First-principles data

Compound & Symmetry & Method & Average plasma frequency ω$_p$ [eV] \\
\hline
BaMo$_3$S$_3$ & No. 176 & r²SCAN+rVV10, from the Fermi surface & 2.67 \\